KBiZr2O6 in P4/mmm by CHGNet 0.3.0 (machine-learned potential) → atomic volume 14.5 A^3/atom
CuAu-ordered GaAlN2, -2% biaxial strain in the (001) plane by RPBE → E(ε) − E(0) 7.566 meV per atom, average in-plane stress (tensile positive) -5.487 GPa
potassium niobium oxide in No. 38, +1% uniaxial strain along [100] by PBE → largest O–ligand distance in the first coordination shell 2.023 Å, average transverse strain -0.410 %
GeSi2N4 in No. 6 by PBEsol → distance from nitrogen to the closest atom in its first coordination shell 1.726 Å, largest N–ligand distance in the first coordination shell 1.847 Å
TaVTe8 in No. 89, +3.6% biaxial strain in the (110) plane, other dimensions held by PBE → total magnetic moment per atom 0.09 μB/atom
MgZn5Se3Te3 in No. 156 by PET-OMat-S (machine-learned potential) → bulk modulus B 45 GPa
germanium monoselenide, sheet, -3% biaxial strain in its plane by PBEsol (remark: doubtful: the k-points may have missed a band edge, or a crossing of bands) → ionization potential 3.80 eV
InGa2N3 in Cm, -2% biaxial strain in the (100) plane by PBE → atomic volume 12.8 A^3/atom